compound, case, functional, remark, "minimum segregation energy over all sites, relative to the most stable bulk Rh site (negative if bound) [eV]"
Cl at the Σ5 (310)[001] symmetric tilt grain boundary in fcc Rh, 1.09 solute atoms per nm², DFT (r2SCAN), this method missed its lab check, -1.62